First-principles data

crystal  symmetry  case  functional  separation of atomic planes 1 and 2 from the top after relaxation [Å]  separation of atomic planes 2 and 3 from the top after relaxation [Å]  separation of atomic planes 3 and 4 from the top after relaxation [Å]
W  Im-3m  freestanding 1.12 nm thick membrane with (110) surface orientation, made, 5 layers of atoms, upper face decorated with ordered hydrogen adatoms at an areal density of 7 nm⁻²  r²SCAN  2.181  2.248  2.252